First-principles data

Na2PdH2 (I4/mmm), spin-orbit: if heavy by phonons alone in r2SCAN, at 300 K => phonon-limited electrical resistivity at 300 K (r2SCAN, including any spin-orbit correction) 39.69 uOhm cm, electron mean free path λ at 300 K (r2SCAN, with any SOC correction) 22.9 nm
La2SnTe (P4/mmm), spin-orbit: if heavy by the Boltzmann equation for a metal (on r2SCAN's electron-phonon coupling, with PBEsol's spin-orbit correction) => phonon-limited electrical resistivity at 300 K (r2SCAN, including any spin-orbit correction) 38.09 uOhm cm, r2SCAN electron-phonon resistivity at 300 K in the lowest-resistivity direction, including any SOC correction 36.85 uOhm cm, resistivity anisotropy ρ_max/ρ_min (r2SCAN, with any spin-orbit correction) 1.11, electron mean free path λ at 300 K (r2SCAN, with any SOC correction) 16.4 nm, τ_Drude(300 K) 33.3 fs, line resistivity at 8 nm linewidth and 300 K (square cross-section, r2SCAN with any spin-orbit coupling correction) 83.1 uOhm cm
MoN (P-6m2), spin-orbit: if heavy by phonons alone in r2SCAN, at 300 K => phonon-limited electrical resistivity at 300 K (r2SCAN, including any spin-orbit correction) 23.28 uOhm cm, electron mean free path λ at 300 K (r2SCAN, with any SOC correction) 4.1 nm
Y5SiS4 (I4/m), spin-orbit: if heavy by phonons alone in r2SCAN, at 300 K => phonon-limited electrical resistivity at 300 K (r2SCAN, including any spin-orbit correction) 20.01 uOhm cm, electron mean free path λ at 300 K (r2SCAN, with any SOC correction) 8.1 nm
Ni3InGeSi (P-6m2), spin-orbit: if heavy by phonons alone in r2SCAN, at 300 K => phonon-limited electrical resistivity at 300 K (r2SCAN, including any spin-orbit correction) 14.80 uOhm cm, electron mean free path λ at 300 K (r2SCAN, with any SOC correction) 10.9 nm
spinel NiCo2S4, spin-orbit: if heavy by phonons alone in r2SCAN, at 300 K => phonon-limited electrical resistivity at 300 K (r2SCAN, including any spin-orbit correction) 45.31 uOhm cm, electron mean free path λ at 300 K (r2SCAN, with any SOC correction) 6.0 nm
Ti2AlGe3 (Amm2), spin-orbit: if heavy by phonons alone in r2SCAN, at 300 K => phonon-limited electrical resistivity at 300 K (r2SCAN, including any spin-orbit correction) 23.28 uOhm cm, electron mean free path λ at 300 K (r2SCAN, with any SOC correction) 11.0 nm
Nb9PS8 (P-6m2), spin-orbit: if heavy by phonons alone in r2SCAN, at 300 K => phonon-limited electrical resistivity at 300 K (r2SCAN, including any spin-orbit correction) 21.86 uOhm cm, electron mean free path λ at 300 K (r2SCAN, with any SOC correction) 4.8 nm
Rh3GaBi2 (P-62m), spin-orbit: if heavy by the Boltzmann equation for a metal (on r2SCAN's electron-phonon coupling, with PBEsol's spin-orbit correction) => phonon-limited electrical resistivity at 300 K (r2SCAN, including any spin-orbit correction) 26.78 uOhm cm, r2SCAN electron-phonon resistivity at 300 K in the lowest-resistivity direction, including any SOC correction 10.37 uOhm cm, resistivity anisotropy ρ_max/ρ_min (r2SCAN, with any spin-orbit correction) 12.34, electron mean free path λ at 300 K (r2SCAN, with any SOC correction) 5.3 nm, Drude momentum relaxation time of electrons at 300 K in r2SCAN, with any spin-orbit coupling correction included 8.7 fs, line resistivity at 8 nm linewidth and 300 K (square cross-section, r2SCAN with any spin-orbit coupling correction) 12.3 uOhm cm
WIrPt (Imm2), spin-orbit: if heavy by the Boltzmann equation for a metal (on r2SCAN's electron-phonon coupling, with PBEsol's spin-orbit correction) => phonon-limited electrical resistivity at 300 K (r2SCAN, including any spin-orbit correction) 19.80 uOhm cm, r2SCAN electron-phonon resistivity at 300 K in the lowest-resistivity direction, including any SOC correction 11.15 uOhm cm, resistivity anisotropy ρ_max/ρ_min (r2SCAN, with any spin-orbit correction) 4.94, electron mean free path λ at 300 K (r2SCAN, with any SOC correction) 5.7 nm, Drude momentum relaxation time of electrons at 300 K in r2SCAN, with any spin-orbit coupling correction included 6.9 fs, ρ(300 K) for 8 nm × 8 nm wire 14.9 uOhm cm
Zr5Sn3O (P6_3/mcm), spin-orbit: if heavy by the Boltzmann equation for a metal (on r2SCAN's electron-phonon coupling, with PBEsol's spin-orbit correction) => phonon-limited electrical resistivity at 300 K (r2SCAN, including any spin-orbit correction) 75.66 uOhm cm, r2SCAN electron-phonon resistivity at 300 K in the lowest-resistivity direction, including any SOC correction 37.44 uOhm cm, resistivity anisotropy ρ_max/ρ_min (r2SCAN, with any spin-orbit correction) 4.13, electron mean free path λ at 300 K (r2SCAN, with any SOC correction) 3.8 nm, Drude momentum relaxation time of electrons at 300 K in r2SCAN, with any spin-orbit coupling correction included 8.4 fs, line resistivity at 8 nm linewidth and 300 K (square cross-section, r2SCAN with any spin-orbit coupling correction) 44.0 uOhm cm
Pd3BeZn2 (P4/mmm), spin-orbit: if heavy by phonons alone in r2SCAN, at 300 K => phonon-limited electrical resistivity at 300 K (r2SCAN, including any spin-orbit correction) 4.63 uOhm cm, electron mean free path λ at 300 K (r2SCAN, with any SOC correction) 27.1 nm
Ti2Mo9Tc (P-3m1), spin-orbit: if heavy by phonons alone in r2SCAN, at 300 K => phonon-limited electrical resistivity at 300 K (r2SCAN, including any spin-orbit correction) 7.26 uOhm cm, electron mean free path λ at 300 K (r2SCAN, with any SOC correction) 13.8 nm
Zr2Sn (I4/mcm), spin-orbit: if heavy by the Boltzmann equation for a metal (on r2SCAN's electron-phonon coupling, with PBEsol's spin-orbit correction) => phonon-limited electrical resistivity at 300 K (r2SCAN, including any spin-orbit correction) 30.14 uOhm cm, phonon-limited electrical resistivity at 300 K in the lowest-resistivity direction 19.36 uOhm cm, resistivity anisotropy ρ_max/ρ_min 2.16, electron mean free path λ at 300 K (r2SCAN, with any SOC correction) 8.3 nm, Drude momentum relaxation time of electrons at 300 K in r2SCAN, with any spin-orbit coupling correction included 14.8 fs, line resistivity at 8 nm linewidth and 300 K (square cross-section, r2SCAN with any spin-orbit coupling correction) 27.9 uOhm cm
Ti4ON4 (I4/m), spin-orbit: if heavy by phonons alone in r2SCAN, at 300 K => phonon-limited electrical resistivity at 300 K (r2SCAN, including any spin-orbit correction) 29.44 uOhm cm, electron mean free path λ at 300 K (r2SCAN, with any SOC correction) 5.2 nm
In4AsSe (P-3m1), spin-orbit: if heavy by phonons alone in r2SCAN, at 300 K => phonon-limited electrical resistivity at 300 K (r2SCAN, including any spin-orbit correction) 26.60 uOhm cm, electron mean free path λ at 300 K (r2SCAN, with any SOC correction) 8.7 nm
Li2Zr3N4 (R-3m), spin-orbit: if heavy by phonons alone in r2SCAN, at 300 K => phonon-limited electrical resistivity at 300 K (r2SCAN, including any spin-orbit correction) 88.09 uOhm cm, electron mean free path λ at 300 K (r2SCAN, with any SOC correction) 2.0 nm
MnP-type NiSi (Pnma), spin-orbit: if heavy by phonons alone in r2SCAN, at 300 K => phonon-limited electrical resistivity at 300 K (r2SCAN, including any spin-orbit correction) 9.28 uOhm cm, electron mean free path λ at 300 K (r2SCAN, with any SOC correction) 14.4 nm
TiW2Tc (Pmma), spin-orbit: if heavy by the Boltzmann equation for a metal (on r2SCAN's electron-phonon coupling, with PBEsol's spin-orbit correction) => phonon-limited electrical resistivity at 300 K (r2SCAN, including any spin-orbit correction) 7.42 uOhm cm, r2SCAN electron-phonon resistivity at 300 K in the lowest-resistivity direction, including any SOC correction 6.48 uOhm cm, resistivity anisotropy ρ_max/ρ_min (r2SCAN, with any spin-orbit correction) 1.56, electron mean free path λ at 300 K (r2SCAN, with any SOC correction) 16.9 nm, Drude momentum relaxation time of electrons at 300 K in r2SCAN, with any spin-orbit coupling correction included 21.1 fs, line resistivity at 8 nm linewidth and 300 K (square cross-section, r2SCAN with any spin-orbit coupling correction) 18.6 uOhm cm
Pt3TeSe2 (P-3m1), spin-orbit: if heavy by the Boltzmann equation for a metal (on r2SCAN's electron-phonon coupling, with PBEsol's spin-orbit correction) => phonon-limited electrical resistivity at 300 K (r2SCAN, including any spin-orbit correction) 23.60 uOhm cm, phonon-limited electrical resistivity at 300 K in the lowest-resistivity direction 18.04 uOhm cm, resistivity anisotropy ρ_max/ρ_min 3.41, electron mean free path λ at 300 K (r2SCAN, with any SOC correction) 6.0 nm, Drude momentum relaxation time of electrons at 300 K in r2SCAN, with any spin-orbit coupling correction included 9.5 fs, line resistivity at 8 nm linewidth and 300 K (square cross-section, r2SCAN with any spin-orbit coupling correction) 29.3 uOhm cm
TiV2B2N (Pmmn), spin-orbit: if heavy by phonons alone in r2SCAN, at 300 K => phonon-limited electrical resistivity at 300 K (r2SCAN, including any spin-orbit correction) 31.63 uOhm cm, electron mean free path λ at 300 K (r2SCAN, with any SOC correction) 5.6 nm
Li2Y2MgHfZr2N7 (R3m), spin-orbit: if heavy by the Boltzmann equation for a metal (on r2SCAN's electron-phonon coupling, with PBEsol's spin-orbit correction) => phonon-limited electrical resistivity at 300 K (r2SCAN, including any spin-orbit correction) 52.07 uOhm cm, phonon-limited electrical resistivity at 300 K in the lowest-resistivity direction 34.86 uOhm cm, resistivity anisotropy ρ_max/ρ_min 117.05, electron mean free path λ at 300 K (r2SCAN, with any SOC correction) 6.5 nm, Drude momentum relaxation time of electrons at 300 K in r2SCAN, with any spin-orbit coupling correction included 10.9 fs, line resistivity at 8 nm linewidth and 300 K (square cross-section, r2SCAN with any spin-orbit coupling correction) 53.2 uOhm cm
Ti5PS4 (P-6m2), spin-orbit: if heavy by phonons alone in r2SCAN, at 300 K => phonon-limited electrical resistivity at 300 K (r2SCAN, including any spin-orbit correction) 60.77 uOhm cm, electron mean free path λ at 300 K (r2SCAN, with any SOC correction) 5.2 nm
Mg2Sc3N4 (R-3m), spin-orbit: if heavy by phonons alone in r2SCAN, at 300 K => phonon-limited electrical resistivity at 300 K (r2SCAN, including any spin-orbit correction) 48.15 uOhm cm, electron mean free path λ at 300 K (r2SCAN, with any SOC correction) 12.5 nm